Task: estimate the r2SCAN+rVV10 result for VSI (C2/m) (remark: the magnetic order is undecided).
Answer: magnetization M 0.67 μ_B/atom

Task: estimate the r2SCAN+rVV10 result for phosphorus pentoxide (Pmn2_1, No. 31).
Answer: magnetization M 0.00 μ_B/atom

Q: What does r2SCAN+rVV10 give for Al2HfS5 (P6_3mc, No. 186)?
A: The magnetization M is 0.00 μ_B/atom.

Q: What does r2SCAN give for BaMn3S4 (Ama2, No. 40)?
A: The magnetization M is 0.00 μ_B/atom.

Q: What does r2SCAN give for Fe2Ga2Ge3 (Pnma, No. 62)?
A: The magnetization M is 0.00 μ_B/atom.

Q: What does r2SCAN give for FeGaGe2 (C2/m) (remark: the magnetic order is undecided)?
A: The magnetization M is 0.00 μ_B/atom.

Task: estimate the r2SCAN result for GdInO2 (C2/c).
Answer: magnetization M 0.00 μ_B/atom

Q: What does r2SCAN give for Zn2Ru2O5 (Pmn2_1, No. 31)?
A: The magnetization M is 0.01 μ_B/atom.

Task: estimate the r2SCAN+rVV10 result for ZnBeS2 (Pmn2_1, No. 31).
Answer: magnetization M 0.00 μ_B/atom

Task: estimate the r2SCAN result for Fe6CoRh4Ga (Pmmm).
Answer: magnetization M 1.96 μ_B/atom

Q: What does r2SCAN give for La2PtSe (Cmcm, No. 63)?
A: The magnetization M is 0.00 μ_B/atom.

Task: estimate the r2SCAN result for Mn2NbSn (Fm-3m, No. 225).
Answer: magnetization M 1.37 μ_B/atom

Task: estimate the r2SCAN result for Co5SiB2 (I4/mcm) (remark: the magnetic order is undecided).
Answer: magnetization M 0.68 μ_B/atom

Q: What does r2SCAN give for CrTe (P42/mmc)?
A: The magnetization M is 2.00 μ_B/atom.
Measurements on CrTe (P63/mmc) find a saturation moment per atom of 1.2 μB (extrapolated to 0 K).

Q: What does r2SCAN give for AlGe4 (Pmma, No. 51)?
A: The magnetization M is 0.00 μ_B/atom.

Task: estimate the r2SCAN+rVV10 result for Sr5B2C4 (P4/m, No. 83).
Answer: magnetization M 0.02 μ_B/atom

Task: estimate the r2SCAN+U result for Cu3WO5 (Pc).
Answer: magnetization M 0.00 μ_B/atom

Q: What does r2SCAN give for La3Y2Si5 (Pnma) (remark: the magnetic order is undecided)?
A: The magnetization M is 0.10 μ_B/atom.

Q: What does r2SCAN+rVV10 give for Tl2WO6 (Pbcn)?
A: The magnetization M is 0.00 μ_B/atom.

Task: estimate the r2SCAN result for ScCr2Co (Cm, No. 8) (remark: the magnetic order is undecided).
Answer: magnetization M 0.00 μ_B/atom

Q: What does r2SCAN give for Zn2N (P-3, No. 147)?
A: The magnetization M is 0.00 μ_B/atom.

Task: estimate the r2SCAN result for Mg3B2N4 (P4_2/n, No. 86).
Answer: magnetization M 0.00 μ_B/atom

Task: estimate the r2SCAN result for SrTa3O4 (P2_1/m, No. 11).
Answer: magnetization M 0.00 μ_B/atom

Task: estimate the r2SCAN result for LiSc2Cr3O6(CO3)2 (R-3, No. 148) (remark: the magnetic order is undecided).
Answer: magnetization M 0.15 μ_B/atom

Q: What does r2SCAN give for ScIn4N5 (P3m1, No. 156)?
A: The magnetization M is 0.00 μ_B/atom.

Q: What does r2SCAN give for Co6Be7Al3 (P4/mmm, No. 123)?
A: The magnetization M is 0.00 μ_B/atom.

Task: estimate the r2SCAN result for Fe3Co3Ga2 (Amm2, No. 38).
Answer: magnetization M 1.75 μ_B/atom

Task: estimate the PBEsol result for V2IrB (Cmcm, No. 63).
Answer: magnetization M 0.00 μ_B/atom

Task: estimate the r2SCAN+rVV10 result for ZrNb2O7 (Pmmm, No. 47).
Answer: magnetization M 0.00 μ_B/atom

Task: estimate the r2SCAN+U result for BaFe6O10 (Fm-3, No. 202).
Answer: magnetization M 0.00 μ_B/atom

Task: estimate the r2SCAN result for YMn3Ga2 (P6/mmm, No. 191).
Answer: magnetization M 0.00 μ_B/atom

Task: estimate the r2SCAN result for Fe3SeS2 (P-62m, No. 189).
Answer: magnetization M 0.00 μ_B/atom